monoclinic zirconium oxide, Cr_Zr, ground-state configuration in each charge state
functional: HSE06
remark: the supercell may bias an open shell's anisotropy; not checked against measurements
rate of change of the formation energy with equibiaxial tensile strain in (001), charge -1, Fermi level at the top of the valence band: 68 meV/%
dE_f/dε (uniaxial stress ∥ [100], tensile ε > 0, q = -1, E_F = E_VBM): -19 meV/%

InGaZnO4 in a low-density amorphous state at 5.24 g/cm³, Zn atom (bonded to 4 O at 1.88 to 2.13 Å), defect-free, melt-quenched sample 3
functional: HSE06 on r2SCAN geometries
remark: such values missed their lab check; a learned potential made the glass
⁶⁷Zn C_Q: -26.2 MHz

diamond cubic Si [Fd-3m], Au on Si's site next to N on Si's site, charge -1, spin 1/2, about Cs symmetry, nucleus: Au with 3 Si at 2.36 to 2.38 Å, part of the defect and with the most spin
functional: HSE06
remark: transition-metal guests' couplings missed their lab check; the orbital term is left out, and may be large
¹⁹⁷Au hyperfine A-tensor eigenvalue closest to zero: -4.17 MHz
intermediate-magnitude principal value of the ¹⁹⁷Au hyperfine tensor: -59.8 MHz
¹⁹⁷Au principal hyperfine coupling constant of largest magnitude: -71.4 MHz
core-polarization part of the isotropic ¹⁹⁷Au hyperfine coupling: -6.71 MHz

gas-phase reaction Si(iPr)F3 → SiHF3 + propene
functional: CCSD(T)//PBE0-D3(BJ)
remark: not checked against measurements
enthalpy of reaction at 298 K: 122.4 kJ/mol

Pb2ZrTiO6 [R3m], interstitial H
functional: r2SCAN
Q_Bader(H), q = +1: 0.57 e
Q_Bader(H), q = -1: -0.46 e

half-reaction [VOCl(H2O)4]⁺(aq) + H⁺(aq) + e⁻ → [VCl(OH)(H2O)4]⁺(aq)
functional: PBE0-D3(BJ)/SMD//B3LYP-D4 with no outer waters
remark: the same calculation in ωB97M-V/SMD missed its lab check; the method's mean absolute error on like measurements is 0.38 V
standard electrode potential relative to the standard hydrogen electrode (SHE): 0.49 V

one potassium atom on free-standing monolayer 1H-MoS2 with oxygen in place of one sulfur of the upper face, landing site when arriving from above
functional: r2SCAN+rVV10
Q_B(K): 0.91 e
nearest-neighbor K–O distance: 2.48 Å

isolated neutral Sn–Hf diatomic system, lowest-energy state found, zero impact parameter, as a function of c.m. collision energy
functional: scalar-relativistic PBE0
remark: not checked against measurements; lacks spin-orbit coupling, which matters here
minimum approach distance at an energy of 1 eV: 2.071 Å
minimum approach distance at an energy of 3 eV: 1.971 Å
minimum approach distance at an energy of 10 eV: 1.774 Å
minimum approach distance at an energy of 30 eV: 1.531 Å
minimum approach distance at an energy of 100 eV: 1.238 Å

ZrO2 (Pca2₁) doped with Ti at 6.25% of the cation sublattice, -2% biaxial strain relative to the polar phase's (001) plane, lowest-energy orientation for this phase, one Zr30Ti2O64 SQS cell
functional: r2SCAN+rVV10
cell volume normalized per cation site: 33.64 Å3
half the trace of the in-plane stress tensor (tensile positive): -0.1 GPa

the reaction CH2CH* + O* → C2H2* + OH* on Mo(111)
functional: optB88-vdW//rev-vdW-DF2
remark: not checked against measurements
ΔE of reaction with adsorbates at infinite separation: -0.05 eV

zinc monoxide, Cu_Zn-V_Zn pair, charge -1, spin 1, about Cs symmetry, nucleus: O with 1 Cu at 1.82 Å and 2 Zn at 1.94 Å, 1.82 Å from the atom with the most spin
functional: r2SCAN on HSE06 geometries
remark: in a test radical the isotropic part was over 25% off the all-electron value
Fermi contact hyperfine coupling a_iso of ¹⁷O: -25.1 MHz
axial component of the ¹⁷O hyperfine tensor, (A∥ − A_iso)/2: -20.6 MHz

NH2/NH-terminated amorphous Si3N4 (4.3 NH2/nm², 4.3 NH/nm²), reaction Mo(CO)6 → Mo(CO)5* + CO at a full inhibitor layer of trichloro(propyl)silane (bound by Si(nPr)Cl3 + H* → SiC3H7Cl2* + HCl; 2.6 per nm²), less one molecule per cell,, lateral cell area: 1.16 nm²
functional: r2SCAN+rVV10
remark: one patch of a glass that a learned potential made; the slab has a lower form
Bader charge of the reacting N atom at the transition state: -1.53 e
Bader charge of the reacting Mo atom at the transition state: 1.42 e
Bader charge of the reacting C atom at the transition state: 1.15 e

the reactant complex of the gas-phase reaction MoOCl4 + B(OH)(OSiH3)2 → MoO(OB(OSiH3)2)Cl3 + HCl, singlet; second reactant: a molecular model of boron's hydroxyl; surface modeled: silica
functional: PW6B95-D3(BJ)//ωB97X-D3(BJ)
remark: not checked against measurements
ΔH_298 with respect to the isolated reactants: -49.0 kJ/mol

amorphous In-Ga-Zn oxide (In:Ga:Zn = 2:1:3), H atom (neighbours Ga at 1.55 Å (which has 3 O), Zn at 1.98 Å (4 O); nearest O at 2.41 and 2.62 Å) at an O vacancy holding one H (charge 0; as H on metal; the missing O was bonded to 2 In, 1 Ga and 1 Zn; nearest metals In at 1.7 Å, In at 1.8 Å, Ga at 2.5 Å, Zn at 2.6 Å and Zn at 3.2 Å)
functional: r2SCAN
remark: a learned potential made the glass; this form is never the stable one in HSE06
spin-up minus spin-down s-electron count in the atomic PAW sphere: 0.009 electrons

cleavage of the Si–N bond by H3PO4 in water for the Si(NH2)3-NHSi(CH3)3 cluster model of SiCN, 1 M etchant, 3 more waters treated explicitly, associative channel
functional: PBE0-D3(BJ)/SMD//B3LYP-D4
remark: this method missed its lab check
Gibbs free energy change from the separated reactants to the fourth intermediate (an adduct) at 25 °C: -69.8 kJ/mol
G_rel (TS5, H transfer, 25 °C, zero at separated reactants): -64.6 kJ/mol
G_rel of the 5th intermediate (adduct, T = 25 °C, referenced to separated reactants): -66.8 kJ/mol
Gibbs energy of the sixth transition state relative to the separated reactants (Si-O forms, 25 °C): -33.5 kJ/mol
Gibbs free energy of intermediate 6 (adduct) relative to the separated reactants at 25 °C: -90.9 kJ/mol
Gibbs energy of the seventh transition state relative to the separated reactants (H transfer, 25 °C): -62.1 kJ/mol

alpha-Al2O3 [R-3c], Sb on Al's site, net spin 0 μB at charge 0 and 1 μB at charge -1
functional: HISS
remark: such barriers missed their lab check, and real ones can be far lower
classical thermal barrier for electron capture from the 1D configuration-coordinate model, starting charge state 0: 0.00 eV
E_b (Marcus), electron capture, q = 0: 0.00 eV

α-quartz SiO2(10-10) with 7.6 vicinal silanols per nm², recoil ejection of H from the surface, H recoil perpendicular to and away from the surface, outermost site, 1 H–O surface bond, cell area 1.31 nm², 0 K
functional: r2SCAN molecular dynamics
remark: not checked against measurements
outward E_kin of H after escape (estimate for 7.694 eV recoil): 0.19 eV
outward E_kin of H after escape (estimate for 8.372 eV recoil): 1.16 eV

Ti-for-B substitution in a suspended h-BN monolayer
functional: rev-vdW-DF2
remark: depends on the cell's size; a lower bound, as the guest's own compounds aren't counted; not checked against measurements
neutral defect formation energy under B-rich conditions, with μ_Ti referenced to hcp Ti: 3.58 eV
neutral defect formation energy under N-rich conditions, with μ_Ti referenced to hcp Ti: 1.03 eV

Langmuir–Hinshelwood reaction between Al(N(CH3)2)3* and TiI4* giving Al(N(CH3)2)3I* and TiI3* on an Al-terminated γ-TiAl(110) slab
functional: harmonic transition-state theory on r2SCAN+rVV10//rev-vdW-DF2
remark: the same calculation in rev-vdW-DF2 missed its lab check on barriers; the energy of spin polarization is rev-vdW-DF2's; the program warned about an electronic state; close to its periodic image, so may depend on the cell's size; the slab's lower magnetic state isn't used
log10 k_b (s⁻¹ per site, unit coverages) at 300 °C: 2.2

monoclinic hafnium dioxide, Ba_Hf
functional: DD-RSH-CAM
remark: a charge may not be stable
charge-state transition level (3+/4+) referenced to the VBM: 0.07 eV
charge-state transition level (3+/4+) under the CBM: 6.71 eV
charge-state transition level (0/+) referenced to the VBM: 1.80 eV
donor ionization energy (0/+): 4.99 eV
acceptor ionization energy (-/0): 1.88 eV
charge-state transition level (-/0) under the CBM: 4.91 eV

bare Ru(0001), ordered monolayer of the phosphonic acid C4H11O3P (R-PO(OH)2 → RPO3* + H2, R = butyl)
functional: BEEF-vdW on rev-vdW-DF2 geometries
remark: this kind of calculation missed its lab check
grafting density giving the lowest per-molecule energy (of 3.17, 3.97 and 4.54): 3.97 molecules/nm²

(100)-(2×1) Si0.5Ge0.5 with a single H on each dimer atom, after trading 4.9 H per nm² for F, lateral cell area of 1.23 nm²
functional: r2SCAN+rVV10
remark: a rebuilt layer, which a real surface needn't reach; one random arrangement of the alloy; this method missed its lab check on level shifts
vacuum level shift relative to the unmodified surface, referenced to the electrostatic potential deep in the slab: 0.86 eV

iridium [Fm-3m, #225], Ir-site S impurity at the 60° dislocation (b = 1/2⟨110⟩), b = 1/2⟨110⟩, line direction ⟨110⟩, slip plane (111), defect spacing of 8.1 Å along the line
functional: PBEsol
shortest interatomic distance to S at the core: 2.29 Å
Löwdin atomic charge of S at the dislocation core: 0.00 e
distance r from the core center, most stable site: 4.5 Å
percentage excess in Voronoi volume at its preferred site in the pristine core: 8.2 %

gas-phase dissociation GeMe3(OiPr)⁺ → GeMe2(OiPr) + CH3⁺
functional: ωB97M-V//ωB97X-D3(BJ)
remark: not checked against measurements
energy of dissociation at 0 K: 4.48 eV